r2SCAN gives ZrW₂Cr₃N₆ (P312) a net moment of 0.48 μB/atom.
PBEsol gives LaMn₂B₂ (Fmmm) a net moment of 0.58 μB/atom.
r2SCAN predicts that wolframite-type ferric vanadate(001) (4.8 Å film) (remark: not the ground state) has a net moment of 0.83 μB/atom.
HISS gives the (110) surface of beta-Co2As2O7 (C2/m) (14.9 Å film) a net moment of 0.55 μB/atom.
PBEsol predicts that MnCoFe₄Pt₂Pd₂Ni₂ (Pm) has a net moment of 1.53 μB/atom.
LDA gives the (001) surface of MnB (Cmcm) (17.6 Å film) a net moment of 0.98 μB/atom.
PBEsol gives a (110) film of LaPt (about 13 Å thick, with Gd for the outermost La) a net moment of 1.19 μB/atom.
HSE06 gives Fe₆SiGe₂(101̄0) (P6̄2m) (11.2 Å film) a net moment of 1.70 μB/atom.
r2SCAN gives IrRhCo₂ (I4̄m2) a net moment of 1.06 μB/atom.
WC gives MoRu2Co (P-6m2) a net moment of 0.39 μB/atom.
LAK gives Fe₇InN₂ (Fm3̄m) a net moment of 1.92 μB/atom.
rVV10 predicts that Mn₂FeGa(110) (Fm3̄m) (8.2 Å film) has a net moment of 1.74 μB/atom.
HSE12s gives Y₂Co₃Ge(101̄0) (P6₃/mmc) (4.5 Å film) a net moment of 0.76 μB/atom.
SOGGA gives the (001) surface of Mn2Pt6Ni (Fmmm) (11.6 Å film) (remark: not the ground state) a net moment of 0.93 μB/atom.
PBEsol predicts that HfVAu₄(110) (P4/mmm) (7.4 Å film) has a net moment of 0.31 μB/atom.
PBEsol gives Cr₂As(100) (P4/nmm) (8.7 Å film) (remark: doubtful) a net moment of 1.00 μB/atom.
PBEsol gives MgTmSn(100) (I4/mmm) (4.4 Å film) a net moment of 0.44 μB/atom.
HSE06 predicts that RhNi₄Cu₄(110) (I4/mmm) (10.7 Å film) has a net moment of 0.48 μB/atom.
r2SCAN predicts that Y₂Fe₃Al(101̄0) (P6₃/mmc) (4.5 Å film) has a net moment of 1.06 μB/atom.
PBEsol predicts that Fe₄Pd₅ (I4/mmm) has a net moment of 1.45 μB/atom.
WC gives Rh₄Co₅ (I4/mmm) a net moment of 1.01 μB/atom.
PBEsol gives a (100) film of Co₃Pt₄Ni₂ (about 8 Å thick (on the ordered crystal's own axes), with Al for the outermost Pt) a net moment of 0.78 μB/atom.
PBEsol gives Ag2Cr2TiSe6 (P-31m) a net moment of 0.54 μB/atom.
PBEsol predicts that the (001) surface of FePdSb4 (P21/c) (6.4 Å film) has a net moment of 0.17 μB/atom.
r²SCAN+rVV10 predicts that the (010) surface of LiMnF4 (P21/c) (9.3 Å film) has a net moment of 0.67 μB/atom.
PBEsol predicts that InMnGaF₆(112̄0) (P312) (8.1 Å film) has a net moment of 0.56 μB/atom.
PBEsol+U gives SrAgCrTe₃ (P2₁/m) a net moment of 0.50 μB/atom.
r²SCAN+rVV10 predicts that Sc₂Fe₂CSn₂(010) (C2/m) (8.4 Å film) has a net moment of 0.63 μB/atom.
LDA predicts that Cs₂RuCl₄Br₂ (I4/mmm) has a net moment of 0.22 μB/atom.
HSE06 gives the (100) surface of MnCr2WO8 (Cmmm) (9.5 Å film) (remark: not the ground state) a net moment of 0.75 μB/atom.
HSE06 gives Mn₅ZnGa₄(101) (P4/mmm) (7.9 Å film) a net moment of 2.03 μB/atom.
PBEsol gives the (110) surface of MnFe2PdNi2 (P4mm) (3.7 Å film) a net moment of 1.96 μB/atom.